Si_Zn^{0} (4-fold site) in Ba3 Si4 Zn4 in Immm (simulation box of 33 atoms) was studied in HSE, where its electronic density of states near the Fermi level (within about 0.4 eV) equals 0.261 states/eV per atom.
Sb_Si in Mg1 Pt1 Si1 in Pnma (1 out of 16) was studied in r2SCAN+D3(BJ)+SOC, where its electronic density of states near the Fermi level (within about 0.4 eV) equals 0.283 states/eV per atom.
Within r²SCAN, Fe1 Ga2 Zr6 in P-62m (remark: doubtful: the average over energy may be far from the value at the Fermi level itself, and can even change the other way) is found to have an electronic density of states near the Fermi level (within about 0.4 eV) of 1.029 states/eV per atom.
V_In^{0} (next to 6 Ag and 2 In) in Ag8 In3 Sr3 in C2/m (simulation box of 28 atoms) was studied in GGA-PBEsol, where its electronic density of states near the Fermi level (within about 0.4 eV) equals 0.434 states/eV per atom.
Within GFN1-xTB (tight binding), H_i^{0} in Se3 Ti2 in R-3 (simulation box of 30 atoms) (remark: doubtful: it relaxed to a cell whose proportions differ from the given one's by over 8%) is found to have an electronic density of states near the Fermi level (within about 0.4 eV) of 2.474 states/eV per atom.
Sb_Ge in Ge2 Mg2 Sr1 Zn2 in R-3m (1 out of 8) was studied in GGA-PBEsol, where its electronic density of states near the Fermi level (within about 0.4 eV) equals 0.283 states/eV per atom.
Within LDA (VWN), vanadium at the palladium position in Cu3Au-type PdCu3 (1 out of 8) is found to have an electronic density of states near the Fermi level (within about 0.4 eV) of 0.481 states/eV per atom, a spin polarization near the Fermi level of 13.90 %, a net magnetic moment of the simulation cell (spin only) of 2.407 μB and a largest local spin magnetic moment μ_spin of 1.615 μB.
Within r2SCAN+SOC, D019 Ti3Sn in P63/mmc is found to have an electronic density of states near the Fermi level (within about 0.4 eV) of 1.109 states/eV per atom.
Within r2SCAN+rVV10, Fe substituting for Cu in Ca3Ni4Cu4 in I-42m (1 in 12) is found to have an electronic density of states near the Fermi level (within about 0.4 eV) of 0.495 states/eV per atom, a spin polarization near the Fermi level of -22.23 %, a net magnetic moment of the simulation cell (spin only) of 4.308 μB and a largest local spin magnetic moment μ_spin of 3.130 μB.
Pb_In in In1 Ir2 W1 in P4/mmm (1 out of 8) was studied in r2SCAN+SOC, where its electronic density of states near the Fermi level (within about 0.4 eV) equals 0.473 states/eV per atom.
Within HSE, B2 C1 V5 in I4/mcm is found to have an electronic density of states near the Fermi level (within about 0.4 eV) of 0.319 states/eV per atom.
C2 N1 Ta3 in Ama2 was studied in HSE, where its electronic density of states near the Fermi level (within about 0.4 eV) equals 0.309 states/eV per atom.
Within r²SCAN, Ba_Sr in Ca1 In3 Pd4 Sr2 in C222 (1 out of 6) is found to have an electronic density of states near the Fermi level (within about 0.4 eV) of 0.528 states/eV per atom.
Within r²SCAN, W_Nb (site 1 of 2) in Mo3 N4 Nb1 in P3m1 (W doping level: 25%) is found to have an electronic density of states near the Fermi level (within about 0.4 eV) of 0.353 states/eV per atom.
Within r²SCAN, B substituting for C in rock-salt ThC in Fm-3m (1 in 16) is found to have an electronic density of states near the Fermi level (within about 0.4 eV) of 0.457 states/eV per atom.
Within HSE, Au_Fe in fcc Fe (1 out of 27) is found to have an electronic density of states near the Fermi level (within about 0.4 eV) of 0.574 states/eV per atom, a spin polarization near the Fermi level of -56.00 %, a net magnetic moment of the simulation cell (spin only) of 78.73 μB and a largest local spin magnetic moment μ_spin of 3.160 μB.
W3Mo5 in Pmm2 was studied in SOGGA, where its electronic density of states near the Fermi level (within about 0.4 eV) equals 0.582 states/eV per atom.
Within vdW-DF2, Ag14SnGe in Amm2 is found to have an electronic density of states near the Fermi level (within about 0.4 eV) of 0.283 states/eV per atom.
Within r²SCAN, H_i^{0} in Au11 Pt1 Sr1 in P-1 (simulation box of 26 atoms) is found to have an electronic density of states near the Fermi level (within about 0.4 eV) of 0.248 states/eV per atom.
Ir5 Mn1 V4 in P4/mmm was studied in PBEsol+SOC, where its electronic density of states near the Fermi level (within about 0.4 eV) equals 1.073 states/eV per atom and its largest single-atom μ_orb (magnitude) equals 0.029 μB.
Within r²SCAN, Ir2Ga in P2/m is found to have an electronic density of states near the Fermi level (within about 0.4 eV) of 0.520 states/eV per atom.
Within GGA-PBEsol, Ru_Sc^{0} in Ge2 Ru2 Sc1 in I4/mmm (simulation box of 25 atoms) is found to have an electronic density of states near the Fermi level (within about 0.4 eV) of 0.621 states/eV per atom.
Within HSE, In_Al (site 2 of 2) in D022 TaAl3 (1 out of 27) is found to have an electronic density of states near the Fermi level (within about 0.4 eV) of 0.129 states/eV per atom.
Sn_Al (site 1 of 3) in Al5 Co4 Cu1 in P4/mmm (Sn doping level: 10%) was studied in GGA-PBEsol, where its electronic density of states near the Fermi level (within about 0.4 eV) equals 0.496 states/eV per atom.